Calculated properties

compound & space group & theory & result \\
\hline
ZrCa$_{6}$S$_{8}$ & No. 225 & DFT (r2SCAN) & electron density of states mass 1.9 m_e; effective density of conduction states at 300 K 6.5e+19 per cm³; distance to the next conduction band 0.00 eV; hole mass 1.4 m_e; hole density of states mass 2.7 m_e; effective density of valence states at 300 K 1.1e+20 per cm³ \\
Pb2O(SO4) & C2/m & DFT (r2SCAN) & electron density of states mass 0.64 m_e; effective density of conduction states at 300 K 1.3e+19 per cm³; distance to the next conduction band 0.88 eV; hole mass 2.6 m_e; hole density of states mass 6.3 m_e; effective density of valence states at 300 K 3.9e+20 per cm³ \\
CeTl$_{3}$Sb$_{2}$Se$_{6}$ & No. 12 & r2SCAN+rVV10 & electron density of states mass 0.19 m_e; effective density of conduction states at 300 K 2.1e+18 per cm³; distance to the next conduction band of its spin 0.64 eV; distance to the conduction bottom of the other spin 0.02 eV; hole density of states mass 20 m_e; effective density of valence states at 300 K 2.3e+21 per cm³ \\
CrHfSnO6 & P-31c & r2SCAN+U & electron density of states mass 0.87 m_e; effective density of conduction states at 300 K 2e+19 per cm³; distance to the next conduction band of its spin 0.09 eV; distance to the conduction bottom of the other spin 1.98 eV; hole mass 3.3 m_e; hole density of states mass 7.0 m_e \\
Al$_{2}$Na$_{2}$Te$_{3}$S & No. 5 & r2SCAN+rVV10 & electron density of states mass 0.30 m_e; effective density of conduction states at 300 K 4.1e+18 per cm³; distance to the next conduction band 0.26 eV; hole mass 1.2 m_e; hole density of states mass 1.6 m_e; effective density of valence states at 300 K 4.8e+19 per cm³ \\
GeSb$_{4}$S$_{7}$ & No. 164 & r2SCAN+rVV10 & electron density of states mass 0.41 m_e; effective density of conduction states at 300 K 6.5e+18 per cm³; distance to the next conduction band 0.04 eV; hole mass 0.55 m_e; hole density of states mass 0.92 m_e; effective density of valence states at 300 K 2.2e+19 per cm³ \\
Zr$_{2}$Pr$_{2}$O$_{5}$Se$_{2}$ & No. 139 & DFT (r2SCAN) & electron density of states mass 1.5 m_e; effective density of conduction states at 300 K 4.6e+19 per cm³; distance to the next conduction band 0.02 eV; hole mass 0.63 m_e; hole density of states mass 2.1 m_e; effective density of valence states at 300 K 7.6e+19 per cm³ \\
PdNiKBr$_{6}$ & No. 5 & r2SCAN+U+rVV10 & electron density of states mass 8.9 m_e; effective density of conduction states at 300 K 6.6e+20 per cm³; distance to the next conduction band of its spin 0.12 eV; hole mass 4.0 m_e; hole density of states mass 4.1 m_e; effective density of valence states at 300 K 2.1e+20 per cm³ \\